When titanium disilicide [#63] (ideal stoichiometry) is calculated with PBEsol + transition-state theory with r2SCAN vibrations (remark: the same calculation in r2SCAN missed its lab check on diffusion in compounds; leaves out a mechanism that could be faster; a lower path may exist), the Arrhenius activation energy at 300 °C of the net-transport (not tracer) diffusivity of Ti (along c) is 4.38 eV, the log10 of the net-transport (not tracer) diffusivity of Ti in cm²/s at 100 °C (along c) is -58.4, the log10 of the net-transport (not tracer) diffusivity of Ti in cm²/s at 300 °C (along c) is -37.7 and the log10 of the net-transport (not tracer) diffusivity of Ti in cm²/s at 400 °C (along c) is -32.0. We ran PBEsol + transition-state theory with r2SCAN vibrations on Ti5Si3 [P63/mcm] (stoichiometric crystal) (remark: the same calculation in r2SCAN missed its lab check on diffusion in compounds; a lower path may exist) and found that its Arrhenius activation energy at 300 °C of the net-transport (not tracer) diffusivity of Ti (along c) is 3.07 eV, its log10 of the net-transport (not tracer) diffusivity of Ti in cm²/s at 100 °C (along c) is -41.6, its log10 of the net-transport (not tracer) diffusivity of Ti in cm²/s at 300 °C (along c) is -27.1 and its log10 of the net-transport (not tracer) diffusivity of Ti in cm²/s at 400 °C (along c) is -23.1.